Calculated properties

Au4Y2Mg3 (P-3m1), (0001)-oriented surface, 9.5 Å thick / hybrid DFT (HSE06) / computed band gap: 0.0 eV
Sr4Sb2O (I4mm) / MS2 (remark: doubtful: it includes the strain energy of another functional's geometry) / formation enthalpy: -1.7 eV/atom
Hf5YN6 (C2/m), neutral N self-interstitial (N(i)), 36-atom simulation cell / HISS / electronic DOS in a window of about ±0.4 eV centered on the Fermi energy: 0.188 states/eV per atom
Cu3Au-type Cu3Pd, Ta-on-Cu substitution (Ta(Cu)), 1/24 substitution / r2SCAN+D3(BJ)-ATM / substitutional energy: -0.2 eV
ordered Ta0.5Nb0.5C (R3m) / DFT (r2SCAN) / lattice parameter along the a axis: 3.118 Å / unit-cell edge length c: 16.23 Å
SnTiSr2O6 (Fm-3m) / DD-r2SCANH / computed band gap: 5.5 eV
Ni4Pd3Co2 (C2/m), (110)-oriented surface, 10.2 Å thick / DFT (LDA) / WF: 4.8 eV
PtGeSb (P21/c), (010)-oriented surface, 12.9 Å thick / DFT-PBEsol / γ_surf: 1.2 J m-2
orthorhombic SnTi3, (110)-oriented surface, 15.0 Å thick / r2SCAN+D3(BJ)+SOC / WF: 4.6 eV
MoW5Si2 (P-4m2) / PET-OMat-S (machine-learned potential) / aggregate shear-wave velocity VS: 3.162 km s⁻¹ / Debye temperature from elastic constants: 424.1 K
CaIr2Al9 (P6/mmm) / optB86b-vdW (remark: doubtful: it includes the strain energy of another functional's geometry) / formation enthalpy: -0.5 eV/atom
V2TaTiO6 (R3), W-on-vanadium substitution (W(V)) (site 1 of 2), 1/8 substitution / PBEsol+DMFT / largest lasting magnetic moment of any d shell in the paramagnetic regime: 2.722 μ_B / largest instantaneous d-electron local moment: 2.869 μ_B